Simulation summary

## deprotonation of [SiF$_3$(OH)(H$_2$O)] to [SiF$_3$(OH)$_2$]⁻ and H⁺ in aqueous solution
ωB97M-V/SMD//B3LYP-D4 with no outer waters and a literature proton hydration energy results
remark: this method missed its lab check; the method's mean absolute error on like measurements is 4.1 log units
pKa at 25 °C: -4.2
standard Gibbs energy of reaction at 25 °C: -23.8 kJ/mol

## reaction [Cr(NH$_3$)(H$_2$O)$_5$]³⁺ ⇌ [Cr(NH$_3$)(OH)(H$_2$O)$_4$]²⁺ + H⁺ in aqueous solution
PBE0-D3(BJ)/SMD//B3LYP-D4 with no outer waters and a literature proton hydration energy results
remark: the same calculation in ωB97M-V/SMD missed its lab check; the method's mean absolute error on like measurements is 4.1 log units
pKa at 25 °C: -1.9

## acid dissociation [Ir(OH)(H$_2$O)$_5$]²⁺ ⇌ [Ir(OH)$_2$(H$_2$O)$_4$]⁺ + H⁺ in water
r2SCAN-D4/SMD//B3LYP-D4 with 12 explicit outer waters results
remark: the same calculation in ωB97M-V/SMD missed its lab check; the method's mean absolute error on like measurements is 2.6 log units
pKa at 25 °C: 1.4

## the aqueous equilibrium [Al(C2H5NO2)(OH)(H2O)4]²⁺ ⇌ [Al(C2H4NO2)(OH)(H2O)3]⁺ + H2O + H⁺, ligand, in any protonation state: glycinate
DLPNO-CCSD(T)/CBS//B3LYP-D4 plus ωB97M-V/SMD solvation with no outer waters and a literature proton hydration energy results
remark: the same calculation in ωB97M-V/SMD missed its lab check; the method's mean absolute error on like measurements is 4.4 log units
pKa at 25 °C: -0.5

## reversible dissociation of C$_4$H$_6$O$_5$(aq) to C$_4$H$_5$O$_5$⁻(aq) and H⁺(aq), ligand, in any protonation state: L-malate
LC-ωPBE-D3(BJ)/SMD//B3LYP-D4 with no outer waters and a literature proton hydration energy results
remark: the same calculation in ωB97M-V/SMD missed its lab check; the method's mean absolute error on like measurements is 3.8 log units
pKa at 25 °C: 2.6

## the aqueous equilibrium [Sn(OH)2(H2O)4]²⁺ ⇌ [Sn(OH)3(H2O)3]⁺ + H⁺
r2SCAN-D4/SMD//B3LYP-D4 with 12 explicit outer waters results
remark: the same calculation in ωB97M-V/SMD missed its lab check; the method's mean absolute error on like measurements is 2.6 log units; a structure keeps a stray imaginary mode
pKa at 25 °C: -0.7

## the aqueous equilibrium [SnF3(OH)(H2O)2] ⇌ [SnF3(OH)2(H2O)]⁻ + H⁺
PBE0-D3(BJ)/SMD//B3LYP-D4 with 12 explicit outer waters results
remark: the same calculation in ωB97M-V/SMD missed its lab check; the method's mean absolute error on like measurements is 2.2 log units
pKa at 25 °C: 3.9

## aqueous deprotonation reaction [Ni(C$_2$H$_3$O$_2$)(H$_2$O)$_5$]⁺ → [Ni(C$_2$H$_3$O$_2$)(OH)(H$_2$O)$_4$] + H⁺, ligand, in any protonation state: acetate
LC-ωPBE-D3(BJ)/SMD//B3LYP-D4 with no outer waters and a literature proton hydration energy results
remark: the same calculation in ωB97M-V/SMD missed its lab check; the method's mean absolute error on like measurements is 4.1 log units
pKa at 25 °C: 13.7

## reaction [Co(NH$_3$)$_3$(H$_2$O)$_3$]³⁺ ⇌ [Co(NH$_3$)$_3$(OH)(H$_2$O)$_2$]²⁺ + H⁺ in aqueous solution
r2SCAN-D4/SMD//B3LYP-D4 with no outer waters and a literature proton hydration energy results
remark: the same calculation in ωB97M-V/SMD missed its lab check; the method's mean absolute error on like measurements is 4.0 log units; a species may have a lower form
pKa at 25 °C: -0.8

## reaction [VO(O$_2$)(H$_2$O)$_4$]⁺ ⇌ [VO(O$_2$)(OH)(H$_2$O)$_2$] + H$_2$O + H⁺ in aqueous solution, ligand, in any protonation state: peroxide
PBE0-D3(BJ)/SMD//B3LYP-D4 with 12 explicit outer waters results
remark: the same calculation in ωB97M-V/SMD missed its lab check; the method's mean absolute error on like measurements is 2.2 log units
pKa at 25 °C: 0.2

## aqueous equilibrium [MnCl3(H2O)2]⁻ ⇌ [MnCl3(OH)]²⁻ + H2O + H⁺
PBE0-D3(BJ)/SMD//B3LYP-D4 with no outer waters and a literature proton hydration energy results
remark: the same calculation in ωB97M-V/SMD missed its lab check; the method's mean absolute error on like measurements is 4.1 log units
pKa at 25 °C: 12.7

## aqueous-phase conversion of [Pd(OH)$_5$(H$_2$O)]⁻ to [Pd(OH)$_6$]²⁻ with release of H⁺
r2SCAN-D4/SMD//B3LYP-D4 with 12 explicit outer waters results
remark: the same calculation in ωB97M-V/SMD missed its lab check; the method's mean absolute error on like measurements is 2.6 log units
pKa at 25 °C: 5.9

## reaction [RuF(H₂O)₅]²⁺ ⇌ [RuF(OH)(H₂O)₄]⁺ + H⁺ in aqueous solution
ωB97M-V/C-PCM//B3LYP-D4 with no outer waters and a literature proton hydration energy results
remark: the same calculation in ωB97M-V/SMD missed its lab check
pKa at 25 °C: -7.7

## reaction [Y(NH$_3$)(H$_2$O)$_7$]³⁺ ⇌ [Y(NH$_3$)(OH)(H$_2$O)$_6$]²⁺ + H⁺ in aqueous solution
ωB97M-V/SMD//B3LYP-D4 with 12 explicit outer waters plus a DLPNO-CCSD(T) correction found without them results
remark: the same calculation in ωB97M-V/SMD missed its lab check; the method's mean absolute error on like measurements is 1.9 log units
pKa at 25 °C: 6.4

## aqueous equilibrium [LaF4(H2O)3]⁻ ⇌ [LaF4(OH)]²⁻ + 2 H2O + H⁺
ωB97M-V/SMD//B3LYP-D4 with no outer waters and a literature proton hydration energy results
remark: this method missed its lab check; the method's mean absolute error on like measurements is 4.1 log units
pKa at 25 °C: 13.7
standard Gibbs energy of reaction at 25 °C: 78.1 kJ/mol

## aqueous equilibrium [Ni(OH)3(H2O)3]⁻ ⇌ [Ni(OH)4]²⁻ + 2 H2O + H⁺
LC-ωPBE-D3(BJ)/SMD//B3LYP-D4 with no outer waters and a literature proton hydration energy results
remark: the same calculation in ωB97M-V/SMD missed its lab check; the method's mean absolute error on like measurements is 4.1 log units
pKa at 25 °C: 13.9